Simulation summary

[r2SCAN+U] CaW2O9P2 in Pnma, No. 62: distance between the nearest phosphorus and oxygen atoms = 1.50 Å, distance between the nearest tungsten and oxygen atoms = 2.04 Å, distance between the nearest calcium and oxygen atoms = 2.37 Å
[r2SCAN meta-GGA] Cu3PdTi8 in P4/mmm, No. 123: distance between the nearest titanium and copper atoms = 2.68 Å, distance between the nearest titanium and palladium atoms = 2.78 Å
[r2SCAN+rVV10] Sr2SnTeSe5 in Cmc21: distance between the nearest tin and selenium atoms = 2.57 Å, distance between the nearest tellurium and selenium atoms = 2.57 Å, distance between the nearest strontium and selenium atoms = 3.20 Å
[r2SCAN meta-GGA] ScRuPdGa in F-43m: distance between the nearest ruthenium and gallium atoms = 2.70 Å, distance between the nearest scandium and palladium atoms = 2.70 Å, distance between the nearest scandium and ruthenium atoms = 2.70 Å
[r2SCAN meta-GGA] PtSr2K3O6 in C2/m, No. 12: distance between the nearest platinum and oxygen atoms = 2.03 Å, distance between the nearest strontium and oxygen atoms = 2.47 Å, distance between the nearest potassium and oxygen atoms = 2.63 Å
[r2SCAN meta-GGA] PdAg3F8 in C222, No. 21: distance between the nearest palladium and fluorine atoms = 1.92 Å, distance between the nearest silver and fluorine atoms = 2.11 Å
[r2SCAN+U] Co2PbSbO6 in R3, No. 146: distance between the nearest cobalt and oxygen atoms = 1.94 Å, distance between the nearest antimony and oxygen atoms = 2.00 Å, distance between the nearest lead and oxygen atoms = 2.56 Å
[r2SCAN meta-GGA] KScSe2O8 in C2/m, No. 12: distance between the nearest selenium and oxygen atoms = 1.61 Å, distance between the nearest scandium and oxygen atoms = 2.06 Å, distance between the nearest potassium and oxygen atoms = 2.85 Å